DFT results

near-interface Si dangling bond with two O and one Si back-bonds at SiO2 on Si(001) (model 2), 0.9 Å into the amorphous SiO2 from interface 1, total charge 0, reaction: Si-F + H2O → Si-OH + HF / DFT-HSE06 (remark: one path at one site in one model; not checked against measurements) / energy of the initial state relative to the neutral passivated site alone and H2O in the gas: -0.08 eV / energy of the transition state relative to the neutral passivated site alone and H2O in the gas: 1.34 eV